{"formula": "Na2Sc2S3Te", "sg": "C2", "case": "on the lattice of Na2Al2S3Te", "xc": "PBEsol", "computed band gap [eV]": 2.34}
{"formula": "SnBaO3", "sg": "Pnma", "xc": "r²SCAN+D3(BJ)-ATM", "computed band gap [eV]": 2.92, "experiment": "SnBaO3 (perovskite, Pm-3m): band gap 3.1 eV"}
{"formula": "PdAl2", "sg": "Fm-3m", "case": "+4.5% shear strain between [110] and [001]", "xc": "HSE06", "computed band gap [eV]": 0.00}
{"formula": "AlGa4InN6", "sg": "P3m1", "xc": "B3LYP", "computed band gap [eV]": 2.67}
{"formula": "AuCuBa2O4", "sg": "P4/mmm", "case": "(100) plane strained biaxially by -3%", "xc": "HSE06", "computed band gap [eV]": 0.00}
{"formula": "SnGeN2", "sg": "I-42d", "xc": "HSE06", "remark": "doubtful", "computed band gap [eV]": 0.42}
{"formula": "Zr3C2", "sg": "R-3m", "xc": "r²SCAN+rVV10", "computed band gap [eV]": 0.00}
{"formula": "PdRh", "sg": "P-6m2", "case": "at the lattice parameters of PtPd", "xc": "HSE06", "computed band gap [eV]": 0.00}